We ran r²SCAN+rVV10 on the reaction MoOCl4 → MoOCl3* + Cl* at a full inhibitor layer of trimethoxy(propyl)silane (bound by Si(nPr)(OMe)3 → SiC5H13O2* + CH2O* + ½ H2; 2.0 per nm²) on clean Mo(110) (1.54 nm² supercell) (remark: not checked against measurements; the inhibitors move aside, over an unknown barrier) and found that its final-state energy with products adsorbed, relative to reactants at infinite separation is -4.11 eV.

We ran RPBE//r²SCAN+rVV10 on the etch step (*Si)SiCl3 → *SiCl + SiCl2(g) (SiCl2 leaving; once the site has reacted with 2 HCl) on mono-Cl-terminated Si(111), one Cl per top-layer Si (1.15 nm² surface cell) (remark: r2SCAN+rVV10 missed its lab check on desorption; includes the strain of a crowded layer) and found that its energy change of reaction through to fully separated products is -1.26 eV and its reaction energy of the product desorption step is -0.17 eV.

We ran optB88-vdW//rev-vdW-DF2 on the reaction cyclo[CH2CH2CHCHCH]* → CpH* + H* on Si-terminated PtSi(011) (axes b < a < c) (remark: not checked against measurements) and found that its reaction energy with each species adsorbed separately is -0.43 eV.

When the reaction PhNMe2 → C8H10N* + H* (by C-H scission, on the surface's metal atoms; PhNMe2 = N,N-dimethylaniline) on bare TiN(100) (1.16 nm² cell) is calculated with optB88-vdW//r²SCAN+rVV10 (remark: not checked against measurements), the reaction energy from the separated reactants to the adsorbed products, with the surface annealed is -0.41 eV.